{"formula": "gaseous WCl5(NHMe)", "case": "name: pentachloro(methylamido)tungsten", "xc": "ωB97X-D3(BJ)", "Hirshfeld charge on the W atom [e]": 0.59, "least positive Hirshfeld charge on one Cl atom [e]": -0.15, "most positive Hirshfeld charge on one Cl atom [e]": -0.08, "Hirshfeld charge on the methylamido ligand [e]": 0.06}
{"formula": "gaseous WCl5(PMe3)⁺", "case": "singlet, cation of: pentachloro(trimethylphosphine)tungsten", "xc": "ωB97X-D3(BJ)", "Hirshfeld charge on the W atom [e]": 0.54, "least positive Hirshfeld charge on one Cl atom [e]": -0.03, "most positive Hirshfeld charge on one Cl atom [e]": 0.02, "Hirshfeld charge on the trimethylphosphine ligand [e]": 0.48}
{"formula": "gaseous WF5(OSiMe3)", "case": "name: pentafluoro(trimethylsiloxo)tungsten", "xc": "ωB97X-D3(BJ)", "Hirshfeld charge on the W atom [e]": 0.95, "Hirshfeld charge on each F atom [e]": -0.19, "Hirshfeld charge on the trimethylsiloxo ligand [e]": 0.03}
{"formula": "gaseous W(NtBu)2(NMe2)", "case": "name: bis(tert-butylimido)(dimethylamido)tungsten", "xc": "ωB97X-D3(BJ)", "Hirshfeld charge on the W atom [e]": 0.52, "Hirshfeld charge on each tert-butylimido ligand [e]": -0.24, "Hirshfeld charge on the dimethylamido ligand [e]": -0.04, "Hirshfeld spin population on the W atom": 0.99, "Hirshfeld spin population on each tert-butylimido ligand": 0.00, "Hirshfeld spin population on the dimethylamido ligand": 0.01}
{"formula": "gaseous W(PF3)2⁺", "case": "quartet, cation of: bis(trifluorophosphine)tungsten", "xc": "ωB97X-D3(BJ)", "remark": "a ground state's spin is unsure", "Hirshfeld charge on the W atom [e]": 0.53, "Hirshfeld charge on each trifluorophosphine ligand [e]": 0.24, "Hirshfeld spin population on the W atom": 2.70, "Hirshfeld spin population on each trifluorophosphine ligand": 0.15}
{"formula": "gaseous W(tBu)F5⁻", "case": "doublet, anion of: (tert-butyl)pentafluorotungsten", "xc": "ωB97X-D3(BJ)", "Hirshfeld charge on the W atom [e]": 0.69, "Hirshfeld charge on the tert-butyl ligand [e]": -0.39, "least positive Hirshfeld charge on one F atom [e]": -0.33, "most positive Hirshfeld charge on one F atom [e]": -0.21, "Hirshfeld spin population on the W atom": 0.80, "Hirshfeld spin population on the tert-butyl ligand": 0.03}
{"formula": "gaseous WOBr2⁻", "case": "doublet, anion of: dibromooxotungsten", "xc": "ωB97X-D3(BJ)", "Hirshfeld charge on the W atom [e]": 0.04, "Hirshfeld charge on the O atom [e]": -0.39, "Hirshfeld charge on each Br atom [e]": -0.32, "Hirshfeld spin population on the W atom": 0.89, "Hirshfeld spin population on the O atom": -0.02, "Hirshfeld spin population on each Br atom": 0.07}
{"formula": "gaseous WSF4⁻", "case": "doublet, anion of: tetrafluorosulfidotungsten", "xc": "ωB97X-D3(BJ)", "Hirshfeld charge on the W atom [e]": 0.54, "Hirshfeld charge on the S atom [e]": -0.36, "Hirshfeld charge on each F atom [e]": -0.29, "Hirshfeld spin population on the W atom": 0.85, "Hirshfeld spin population on the S atom": -0.04, "Hirshfeld spin population on each F atom": 0.05}
{"formula": "gaseous WSF2⁻", "case": "doublet, anion of: difluorosulfidotungsten", "xc": "ωB97X-D3(BJ)", "Hirshfeld charge on the W atom [e]": 0.06, "Hirshfeld charge on the S atom [e]": -0.48, "Hirshfeld charge on each F atom [e]": -0.29, "Hirshfeld spin population on the W atom": 0.93, "Hirshfeld spin population on the S atom": -0.03, "Hirshfeld spin population on each F atom": 0.05}
{"formula": "gaseous WF(OH)⁺", "case": "quartet, cation of: fluoro(hydroxo)tungsten", "xc": "ωB97X-D3(BJ)", "Hirshfeld charge on the W atom [e]": 1.04, "Hirshfeld charge on the F atom [e]": -0.12, "Hirshfeld charge on the hydroxo ligand [e]": 0.07, "Hirshfeld spin population on the W atom": 3.00, "Hirshfeld spin population on the F atom": 0.01, "Hirshfeld spin population on the hydroxo ligand": -0.01}
{"formula": "gaseous W(CO)2(N2)", "case": "name: dicarbonyl(dinitrogen)tungsten", "xc": "ωB97X-D3(BJ)", "Hirshfeld charge on the W atom [e]": 0.41, "Hirshfeld charge on each carbonyl ligand [e]": -0.18, "Hirshfeld charge on the dinitrogen ligand [e]": -0.05}
{"formula": "gaseous WI3⁺", "case": "triplet, cation of: tungsten triiodide", "xc": "ωB97X-D3(BJ)", "remark": "a ground state's spin is unsure", "Hirshfeld charge on the W atom [e]": 0.40, "least positive Hirshfeld charge on one I atom [e]": 0.16, "most positive Hirshfeld charge on one I atom [e]": 0.22, "Hirshfeld spin population on the W atom": 1.84, "lowest Hirshfeld spin population on one I atom": 0.01, "highest Hirshfeld spin population on one I atom": 0.16}
{"formula": "gaseous WO2(NH2)2⁻", "case": "doublet, anion of: diamidodioxotungsten", "xc": "ωB97X-D3(BJ)", "Hirshfeld charge on the W atom [e]": 0.52, "Hirshfeld charge on each O atom [e]": -0.50, "Hirshfeld charge on each amido ligand [e]": -0.26, "Hirshfeld spin population on the W atom": 0.82, "Hirshfeld spin population on each O atom": 0.02, "Hirshfeld spin population on each amido ligand": 0.07}
{"formula": "gaseous WBr5⁺", "case": "singlet, cation of: tungsten pentabromide", "xc": "ωB97X-D3(BJ)", "Hirshfeld charge on the W atom [e]": 0.50, "least positive Hirshfeld charge on one Br atom [e]": 0.07, "most positive Hirshfeld charge on one Br atom [e]": 0.12}
{"formula": "gaseous WHF2", "case": "name: difluorohydridotungsten", "xc": "ωB97X-D3(BJ)", "remark": "a ground state's spin is unsure", "Hirshfeld charge on the W atom [e]": 0.57, "Hirshfeld charge on the H atom [e]": -0.11, "Hirshfeld charge on each F atom [e]": -0.23, "Hirshfeld spin population on the W atom": 2.80, "Hirshfeld spin population on the H atom": 0.02, "Hirshfeld spin population on each F atom": 0.09}
{"formula": "gaseous WO2H2⁻", "case": "doublet, anion of: dihydridodioxotungsten", "xc": "ωB97X-D3(BJ)", "Hirshfeld charge on the W atom [e]": 0.30, "Hirshfeld charge on each O atom [e]": -0.48, "Hirshfeld charge on each H atom [e]": -0.17, "Hirshfeld spin population on the W atom": 0.90, "Hirshfeld spin population on each O atom": 0.01, "Hirshfeld spin population on each H atom": 0.04}